Simulation summary

- monoclinic Ag$_{2}$Al$_{2}$Se$_{3}$S (space group C2): at 0 K, r2SCAN max. clamped EO coefficient r$_{ij}$ 2.40 pm/V, clamped n³r/ε in the optimal direction (ε parallel to the applied field) 4.12 pm/V, maximum clamped electro-optic figure of merit n³r 34.7 pm/V
- AlTe (space group P63/mmc), start: r²SCAN: GW (G0W0@r2SCAN) computed bandgap 1.9 eV